Simulation summary

single-layer WS₂ stacked on polar single-layer CuInP₂Se₆ (cells: 2×2 on 1×1, strained to fit: polar layer, polar-layer dipole: from away (initial) to toward WS₂ (final)) was studied in HSE06 on r2SCAN+rVV10 geometries (remark: not checked against measurements), where its change in the valence band discontinuity ΔEv (WS₂ minus polar layer) equals -0.358 eV, its change in the conduction band discontinuity ΔEc (WS₂ minus polar layer) equals -0.400 eV and its variation of the average electric potential at the WS₂ atomic positions, measured from the corresponding polar-layer average equals 0.368 V. Within PBEsol on r2SCAN+rVV10 geometries, a vacuum-separated ZrO₂ (111) slab containing 5 cation planes and constructed from the nonpolar orthorhombic structure (space group Pbcn) (hkl in the 5.0 × 5.6 × 5.2 Å cell setting, 2 H₂O/48 Å² adsorbed on each face) (remark: not checked against measurements; the Pbcn crystal isn't quite a minimum; it may have no barrier to the lower form; only metastable) is found to have a relative energy ΔE taking the bulk m-phase (P21/c) and isolated H₂O at 0 K as zero of 206.6 meV per cation. magnesium interstitial in amorphous Ta₄N₅ (largest-void insertion with ionic relaxation, mean of the per-site values) was studied in r2SCAN (remark: a learned potential made the glass), where its net atomic charge of Mg at its resting site from Bader analysis equals 1.70 e, its Bader volume of Mg at its equilibrium site equals 5.0 Å^3, its magnetic moment of Mg at its equilibrium site equals 0.0 Bohr magnetons and its minimum interatomic distance to Mg at its resting site equals 2.07 Å. Within r2SCAN+rVV10, the antipolar o-phase of HfO₂ with space group P 2_1/b 2_1/c 2_1/a (Pbca) (on a (001) polar-phase template at +2% epitaxial strain, each phase in its own minimum-energy orientation) is found to have an effective coordination number of hafnium of 6.8, an average bond length of Hf of 2.148 Å, an effective coordination number of oxygen of 3.4 and an average bond length of O of 2.146 Å. O vacancy (V_O) in an MIM stack of amorphous SiO₂ with Pt(111) electrodes (interface #2, 1.7 Å from the electrode's outermost atomic layer, first shell of 2 Pt and 1 Si, 9.9×10¹³/cm²) was studied in r2SCAN (remark: one site in one model; includes a wider rearrangement of the stack; not checked against measurements), where its E_form (EF = electrode Fermi level, μ referenced to molecular O₂) equals 2.36 eV, its scavenging energy for moving this site's O to an interstitial site inside the electrode (negative = favourable) equals 3.12 eV and its ΔE(O: this site → nearer interface), negative if favorable equals 1.05 eV. An O atom (in C12H15HfO; bonded to H and Hf; accepting 2 H bonds from O) of the adsorbed product of the step O-Hf(MeCp)2(OMe)* + H2O → O-Hf(MeCp)2(OH)* + MeOH (earlier: Hf(MeCp)2Me(OMe) binds at O-H and loses Me as CH4) on (101) face of alpha-cristobalite SiO₂ carrying 4.9 hydroxyls per square nanometre as single silanols (adsorbate coverage of 0.61 per nm²) was studied in r2SCAN on r2SCAN+rVV10 geometries (remark: the product may have lower forms), where its ground-state q_Bader(O) equals -1.28 e, its final-state Bader charge of O, including the core-hole charge equals -0.98 e and its adsorbate Bader electron gain in the core-hole state (overstates charge transfer) equals 0.14. Within r2SCAN+rVV10, the etch step CH2F2(g) → CH2F (on 1 N) + F (on 1 Ga) (CH2F2 breaking its C-F bond) on bare GaN(10-10) (0.99 nm² cell) is found to have a scissile F–C bond length in the transition structure of 2.11 Å and a lower bound on the wavenumber of the unstable (imaginary) mode at the TS of 360 cm^-1. the gas-phase reaction Zr(MeCp)(OiPr)3 → Zr(MeCp)(OiPr)2 + OiPr was studied in r2SCAN-D4//PBE0-D3(BJ) (remark: not checked against measurements), where its ΔH_diss(298 K) of the bond equals 432.6 kJ/mol. An ordered monolayer of the carboxylic acid C12H24O2 (R-COOH → RCOO* + H*, R = undecyl, H* on a surface anion) on bare anatase TiO2(101) (2.58 molecules per nm², 1 per cell) was studied in rev-vdW-DF2 (remark: this kind of calculation missed its lab check; such tilts were far too large), where its tilt angle of the tails relative to the surface normal equals 63 °. Within B2GP-PLYP-D3(BJ)//ωB97X-D3(BJ), the gas-phase dissociation AlF3(thf) → AlF2(thf) + F (thf: tetrahydrofuran) (remark: not checked against measurements) is found to have a dissociation energy at 0 K of 7.16 eV. Within rev-vdW-DF2//r2SCAN+rVV10, the reaction 1/2 O2(g) → O(surface) on O-adsorbed Cu(111) (θ = 18.2 O/nm², initially adsorbate-free surface) (0.66 nm² slab cell) (remark: r2SCAN+rVV10 missed its lab check; a rebuilt layer, which a real surface needn't reach; r2SCAN+rVV10's magnetism here may be an artefact) is found to have an average reaction energy from zero to this coverage of -1.38 eV and an avg. reaction energy, initial coverage 13.7 nm⁻², final coverage as stated of -1.12 eV. An O atom (bonded to 2 Si at 1.59 to 1.60 Å with an angle of 147°; 6.4 Å into the amorphous SiO2 from the interface) in a stack of all-amorphous La₂O₃-on-SiO₂ stack was studied in HSE06 ΔSCF (remark: atoms' shifts narrowly missed their lab check; one small model of the interface; includes this model's interface dipole), where its oxygen 1s binding energy minus its average over the interior of the amorphous La₂O₃ layer equals 3.88 eV. Within HSE06-D3(BJ)//r2SCAN+rVV10, the etch step (*Si)2(*SiH)Si(OH) + H2O(g) + H2O(g) → (*Si)2Si(OH)2 + *SiH2 + H2O(g) (H2O breaking the Si-Si dimer bond, with a second H2O as the proton's relay) on OH/H-terminated Si(100)-(2×1), one OH and one H per dimer, with the OH groups all on one side of the row (1.18 nm² slab cell) (remark: r2SCAN+rVV10 missed its lab check on barriers; a higher saddle may lie on the way) is found to have an energy barrier from the adsorbed state of 1.72 eV, a transition-state energy relative to the separated reactants of 0.38 eV and a transition-state energy relative to the adsorbed products of 1.58 eV. Within ωB97M-V//ωB97X-D3(BJ), the vapor-phase elimination of atomic Br from ZrOBr₂ to give ZrOBr (remark: not checked against measurements) is found to have a dissociation energy at 0 K of 4.39 eV. subsurface H_i beneath Co/Si-terminated CoSi₂(110) (1.2 H/nm², most stable site at a depth of 2.15–4.3 Å) was studied in rev-vdW-DF2 (remark: this method missed its lab check on pure metals), where its absorption energy of H relative to ½ H₂(g) (negative = exothermic) equals 0.79 eV and its energy relative to the adsorbed state H* equals 1.04 eV. Within scalar-relativistic MP2, an isolated neutral Nb–Re atom pair (lowest potential curve found, separated-atom asymptote set to zero) (remark: not checked against measurements) is found to have an interatomic potential at 0.4 Å of 7079.0 eV, an interatomic potential at 0.45 Å of 4955.9 eV, an interatomic potential at 0.5 Å of 3488.6 eV, an interatomic potential at 0.6 Å of 1845.7 eV, an interatomic potential at 0.7 Å of 1053.6 eV and an interatomic potential at 0.8 Å of 619.0 eV.